{"compound": "SiH3 adsorbed on Co/Si-terminated CoSi(100) precovered with 0.6 iPr-dad per nm²", "system": "1.56 nm² cell, iPr-dad: 1,4-diisopropyl-1,4-diazabutadiene", "method": "rev-vdW-DF2", "shortest bond from adsorbate Si to surface Co [Å]": 2.27, "shortest bond from adsorbate Si to surface Si [Å]": 2.75, "shortest bond from adsorbate H to surface Co [Å]": 1.57, "longest Si-H bond length within the adsorbate [Å]": 1.78}
{"compound": "cubic diamond (carbon)", "system": "lithium on a lattice site, charge +1, spin 1, about C3v symmetry, nucleus: C with 4 C at 1.54 to 1.55 Å, 2.36 Å from the atom with the most spin, mean of 3 alike", "method": "r2SCAN on HSE06 geometries", "remark": "may be spin-contaminated; in a test radical the isotropic part was over 25% off the all-electron value", "isotropic ¹³C hyperfine coupling a [MHz]": 15.5, "axial ¹³C hyperfine coupling b (A∥ = a + 2b) [MHz]": 2.93}
{"compound": "α-aluminum oxide", "space_group": "R-3c", "system": "yttrium–carbon defect pair (Y_{Al}–C_{O}), charge +3, C1 symmetry, local vibrational mode: the highest of 2, mainly a stretch of O-C", "method": "PBEsol at r2SCAN's lattice", "remark": "its lab check passed, but had no case like this", "harmonic wavenumber [cm-1]": 1105}
{"compound": "vapor-phase conversion of TiBr4 and Ga(CH3)3 into Ti(CH3)Br3 and Ga(CH3)2Br by exchange of ligands", "method": "ωB97X-D3(BJ)", "Ti-C distance (new bond in the first product) [Å]": 2.01, "Ti-C Mayer bond order (new bond in the first product)": 1.23, "Hirshfeld charge on the Ti in the first product [e]": 0.37, "Ga-Br distance (new bond in the second product) [Å]": 2.31, "Ga-Br Mayer bond order (new bond in the second product)": 1.02, "Hirshfeld charge on the Ga in the second product [e]": 0.50}
{"compound": "hydroxylated monoclinic HfO2(001), with 7.6 bridging OH per nm²", "system": "N atom (in C8H25N4Sn; bonded to 2 C and Sn) of reacted Sn(NMe2)4 (turned into C8H25N4Sn (with H from the slab, on Hf and O)), coverage 0.95 per nm²", "method": "r2SCAN on r2SCAN+rVV10 geometries", "remark": "other products may be lower", "Bader charge of N (ground state) [e]": -1.30, "Bader charge of N (with the core hole, counting its charge) [e]": -1.19, "adsorbate's gain of Bader electrons with the core hole (which overstates the charge transfer)": 0.16}
{"compound": "a-In–Ga–Zn–O with cation ratio In:Ga:Zn = 3:1:1", "system": "O atom (neighbours In at 2.14 Å (which has 5 O), In at 2.32 Å (6 O), In at 2.34 Å (6 O), In at 2.41 Å (6 O)), no defects, quench #6, broadening = 1 eV, energy calibrated to expt. ZnO peak", "method": "r2SCAN with half a core hole", "remark": "such values missed their lab check; a learned potential made the glass", "onset of the O K-edge absorption (where the cross-section reaches 0.25 Mb) [eV]": 530.74, "centroid of the O K-edge absorption (over 528 to 548 eV) [eV]": 537.85, "peak energy of the O K-edge absorption (1st of 2 peaks) [eV]": 533.4, "peak energy of the O K-edge absorption (2nd of 2 peaks) [eV]": 538.5}
{"compound": "monoclinic ZrO2", "space_group": "P21/c", "system": "Cl on O's site next to N on O's site, charge +1, spin 1/2, on the O site with 3 Zr at a mean 2.09 Å and the O site with 3 Zr at a mean 2.09 Å, about C1 symmetry, nucleus: Zr with 5 O at 2.05 to 2.19 Å, 1 N at 2.23 Å and 1 Cl at 2.45 Å, 2.23 Å from the atom with the most spin", "method": "PBEsol on HSE06 geometries", "remark": "this charge is never the stable one; the isotropic part lacks core polarization", "axial ⁹¹Zr hyperfine coupling b (A∥ = a + 2b) [MHz]": 0.37}
{"compound": "clean InAs(110)", "system": "Cl atom (in Cl3Ti; bonded to Ti; one of 3 alike) of the adsorbed product of the step TiCl4 → TiCl3* + Cl*, at a coverage of 0.64/nm²", "method": "PBEsol ΔSCF on r2SCAN+rVV10 geometries", "remark": "its lab check passed, but had no case like this; the product may have lower forms", "core-level Cl 2p3/2 binding energy (from the vacuum level of the adsorbate-free surface, calibrated to one measured line) [eV]": 204.12}